Computed values

Q: What does r2SCAN, of the electrons alone, at long wavelengths give for BrF₆NO₂ in C2/m?
A: The index of refraction is 1.556 and the Δn is 0.042.